Calculated properties

When trimethylgallium adsorbed on amorphous Al₂O₃ surface with an OH density of 7.2 nm⁻² (1.11 nm² surface unit cell) is calculated with HSE06-D3(BJ)//r2SCAN+rVV10 (remark: not checked against measurements; includes a surface proton's move; one patch of a glass that a learned potential made; the slab has a lower form), the molecular adsorption energy (negative if bound) is -1.38 eV.

When HfCl4 adsorbed on a full inhibitor layer of butanethiol (bound by BuSH → C4H9S* + ½ H2; 5.9 per nm²), less one molecule per cell, on pristine Mo(110) (1.54 nm² surface unit cell) is calculated with r2SCAN+rVV10 (remark: not checked against measurements; it binds more strongly between the inhibitors; the adsorbed precursor has a lower state, perhaps behind a barrier), the molecular adsorption energy (negative if bound) is -0.37 eV.

When Mo(CO)6 adsorbed on a full inhibitor layer of pivalic acid (bound by tBuCOOH + NH2* → C5H9O2* + NH3; 3.4 per nm²), less one molecule per cell, on NH₂/NH-terminated amorphous Si₃N₄ (4.3 NH₂/nm², 4.3 NH/nm²) (1.16 nm² surface unit cell) is calculated with optB88-vdW//r2SCAN+rVV10 (remark: not checked against measurements; one patch of a glass that a learned potential made; the slab has a lower form), the molecular adsorption energy (negative if bound) is -0.81 eV.

When tricarbonyl(2,3-dimethylbutadiene)ruthenium adsorbed on a full inhibitor layer of butanethiol (bound by BuSH → C4H9S* + ½ H2; 6.1 per nm²), less one molecule per cell, on pristine Cu(111) (1.48 nm² surface unit cell) is calculated with rev-vdW-DF2//r2SCAN+rVV10 (remark: not checked against measurements), the molecular adsorption energy (negative if bound) is -0.52 eV.

We ran rev-vdW-DF2//r2SCAN+rVV10 on (cyclopentadienyl)trimethoxohafnium adsorbed on a full inhibitor layer of aniline (bound by aniline → C6H6N* + ½ H2; 2.0 per nm²) on pristine W(110) (1.48 nm² surface unit cell) (remark: not checked against measurements) and found that its molecular adsorption energy (negative if bound) is -0.92 eV.

When trimethylaluminium adsorbed on a full inhibitor layer of acetic acid (bound by AcOH + OH* → C2H3O2* + H2O; 3.4 per nm²) on amorphous SiO₂ surface with an OH density of 4.1 nm⁻² (1.45 nm² surface unit cell) is calculated with optB88-vdW//r2SCAN+rVV10 (remark: not checked against measurements; one patch of a glass that a learned potential made; the slab has a lower form), the molecular adsorption energy (negative if bound) is -1.25 eV.

We ran rev-vdW-DF2//r2SCAN+rVV10 on methoxo(methyl)bis(methylcyclopentadienyl)hafnium adsorbed on a full inhibitor layer of acetylacetone (enol) (bound by Hacac + OH* → C5H7O2* + H2O; 3.3 per nm²) on amorphous HfO₂ surface with an OH density of 6.7 nm⁻² (1.19 nm² surface unit cell) (remark: not checked against measurements; one patch of a glass that a learned potential made) and found that its molecular adsorption energy (negative if bound) is -0.67 eV.

When MoO2Cl2 adsorbed on a full inhibitor layer of aniline (bound by aniline + OH* → C6H6N* + H2O; 2.7 per nm²) on amorphous TiO₂ surface with an OH density of 4.1 nm⁻² (1.46 nm² surface unit cell) is calculated with r2SCAN+rVV10 (remark: not checked against measurements; one patch of a glass that a learned potential made), the molecular adsorption energy (negative if bound) is -1.46 eV.

When NH3 adsorbed on pristine Ru(0001) (1.01 nm² surface unit cell) is calculated with rev-vdW-DF2//r2SCAN+rVV10 (remark: this method missed its lab check on desorption), the molecular adsorption energy (negative if bound) is -1.18 eV.

We ran RPBE//r2SCAN+rVV10 on Hf(NO3)4 adsorbed on pristine Co(0001) (0.84 nm² surface unit cell) (remark: not checked against measurements; a lower, reacted state exists) and found that its molecular adsorption energy (negative if bound) is 0.20 eV.

When bis(ethylcyclopentadienyl)ruthenium adsorbed on AlN(0001), with NH2 on three in four of the top Al atoms and NH3 on the rest (1.00 nm² cell) is calculated with rev-vdW-DF2//r2SCAN+rVV10 (remark: not checked against measurements; crowded by its periodic images; the polar slab has an unscreened field), the molecular adsorption energy (negative if bound) is -0.71 eV.

When tricarbonyl(trimethylenemethane)ruthenium adsorbed on a full inhibitor layer of aniline (bound by aniline → C6H6N* + ½ H2; 4.5 per nm²) on TiN(100) (clean surface) (1.78 nm² surface unit cell) is calculated with r2SCAN+rVV10 (remark: not checked against measurements; its electronic state is in doubt), the molecular adsorption energy (negative if bound) is -0.42 eV.

When bis(2,4-dimethylpentadienyl)ruthenium adsorbed on amorphous WO₃ slab with a surface OH density of 4.1 per nm², modeling the native oxide on tungsten (1.46 nm² surface unit cell) is calculated with HSE06-D3(BJ)//r2SCAN+rVV10 (remark: not checked against measurements; one patch of a glass that a learned potential made), the molecular adsorption energy (negative if bound) is -1.24 eV.

We ran r2SCAN+rVV10 on HfCl4 adsorbed on a full inhibitor layer of butanethiol (bound by BuSH → C4H9S* + H*; 4.4 per nm²), less one molecule per cell, on bare NiSi(010) slab cut from the Pnma cell with b as its shortest edge (1.13 nm² surface unit cell) (remark: not checked against measurements; includes a rearrangement of the surface; the reference layer relaxed to a lower form; the slab has a lower form) and found that its molecular adsorption energy (negative if bound) is -1.40 eV.

We ran optB88-vdW//r2SCAN+rVV10 on MoO2Cl2 adsorbed on a full inhibitor layer of (dimethylamino)trimethylsilane (bound by SiMe3(NMe2) + H* → SiC3H9* + C2H7N; 2.7 per nm²) on amorphous MoO3 with 4.1 OH per nm² (a model of molybdenum's native oxide) (1.46 nm² cell) (remark: not checked against measurements; a surface atom is drawn up, over an unknown barrier; one patch of a glass that a learned potential made) and found that its molecular adsorption energy (negative if bound) is -0.50 eV.

We ran rev-vdW-DF2//r2SCAN+rVV10 on HfCl4 adsorbed on a full inhibitor layer of (dimethylamino)trimethylsilane (bound by SiMe3(NMe2) → SiC3H9* + C2H6N*; 1.3 per nm²) on bare C54-TiSi2(001) (1.57 nm² cell) (remark: not checked against measurements; it binds more strongly between the inhibitors; the slab has a lower form) and found that its molecular adsorption energy (negative if bound) is -0.56 eV.